Calculated properties

| compound | symmetry | method | D(E_F) [per eV per atom] |
|---|---|---|---|
| Mg2Pd2Pt4P | I4/mmm | DFT-r2SCAN | 0.42 |
| Ba2AuGa5 | Cmcm | DFT-r2SCAN | 0.41 |
| Y3TiFe8 | R3m | DFT-r2SCAN | 0.47 |
| Na2AgPbF6 | R3 | DFT-r2SCAN | 0.28 |
| SrRh2Sb2 | P4/nmm | DFT-r2SCAN | 0.50 |
| Cu2SeS | I-42d | DFT-r2SCAN | 0.82 |
| Y4MgZn | P4/mmm | DFT-r2SCAN | 0.86 |
| rock-salt gadolinium monotelluride | - | r²SCAN+rVV10 | 0.62 |
| TiTaRh | C2/m | DFT-r2SCAN | 0.67 |
| CaY2Au | Cmcm | DFT-r2SCAN | 0.79 |
| Mg6Pd7Al16 | Fm-3m | DFT-r2SCAN | 0.31 |
| Sr2Cu4ZnSi3 | P-4m2 | DFT-r2SCAN | 0.43 |
| Y2Pt3ZnGe4 | P-4m2 | DFT-r2SCAN | 0.27 |
| Ba2CuTaS6 | P-3m1 | DFT-r2SCAN | 0.29 |
| La2Rh3ZnP4 | P-4m2 | DFT-r2SCAN | 0.31 |
| Ru5AlSi4 | P4/mmm | DFT-r2SCAN | 0.17 |
| LiTlTeSe3 | Cmcm | r²SCAN+rVV10 | 0.14 |
| NbPdTe5 | Pnma | r²SCAN+rVV10 | 0.28 |
| Sc13Ni2 | P-1 | DFT-r2SCAN | 0.96 |
| Hf3C2N | Immm | DFT-r2SCAN | 0.17 |
| Nd4Ni3O10 | P21/c | r²SCAN+U | 0.12 |
| CrB-type strontium monosilicide | - | DFT-r2SCAN | 0.28 |
| La2PdAuZn4 | Amm2 | DFT-r2SCAN | 0.50 |
| Ca2Ir3O9 | Im-3 | DFT-r2SCAN | 0.23 |